Computed values

Compound	System	Theory	Remark	Result
bare anatase-phase TiO2 (101) substrate	surface Ti atom (bonded to 5 O, and to C of the adsorbate; 0.8 Å below the adsorbate-free surface's top heavy atom) beside intact adsorbed CO, surface concentration Γ = 0.86 nm⁻²	HSE06 ΔSCF on r2SCAN+rVV10 geometries	less sure for a transition metal in a compound	ΔBE(Ti 2p3/2) vs. the substrate peak -0.07 eV
clean TiN(100) slab	surface Ti atom (bonded to 5 N and H, and to Si of the adsorbate; 0.1 Å below the adsorbate-free surface's top heavy atom) beside the adsorbed product of the step SiH3(NiPr2) → SiH3* + NiPr2*, surface concentration Γ = 0.86 nm⁻²	r2SCAN ΔSCF on r2SCAN+rVV10 geometries	its lab check passed, but had no case like this; the product may have lower forms	ΔBE(Ti 2p3/2) vs. the substrate peak 0.13 eV; Ti 2p3/2 BE shift from the substrate line (initial-state part only) 0.22 eV; Ti 2p3/2 core-level shift from the substrate line (final-state part only) -0.09 eV